1. tantalum hemicarbide (space group P-3m1), B interstitial migration, along the fastest axis, parallel to the (001) plane, B2H6 and H2 partial pressures of 1 bar each, dilute-solution approximation, compound formation neglected: PBEsol + harmonic transition-state theory on rescaled r2SCAN geometries and vibrations (remark: not checked against measurements; one saddle of the network is mostly a move of host atoms, with an assumed prefactor; a lower path may have been missed; beyond the dilute limit, so only a formal value) base-10 logarithm of the permeability in atoms per meter per second at 100 °C -21.9, base-10 logarithm of the permeability in atoms per meter per second at 400 °C 0.3, base-10 logarithm of the permeability in atoms per meter per second at 800 °C 10.7